crystal  space group  theory  result
Al2BiAs  I-42d  r2SCAN+rVV10  calculated least direct gap 1.21 eV; calculated band gap with spin-orbit coupling 0.91 eV
CaSnO3  C2/c, No. 15  r2SCAN  hole mass (along [101]) 1.2 m_e; hole mass (along b) 2.7 m_e; hole mass (along [10−1]) 9.0 m_e
SrCu2Au4  I4/mmm  r2SCAN  plasma frequency 5.25 eV; rms Fermi velocity 7.38 ×10⁵ m/s; resistivity times mean free path 14.3 ×10⁻¹⁶ Ω m²; lowest plasma frequency 4.89 eV; highest plasma frequency 5.42 eV; resistivity times mean free path along best axis 14.2 ×10⁻¹⁶ Ω m²
MgZn4Co6O16  Cm, No. 8  r2SCAN+U  nearest neighbours (Co–O) 1.83 Å; nearest neighbours (Mg–O) 1.84 Å; nearest neighbours (Zn–O) 1.87 Å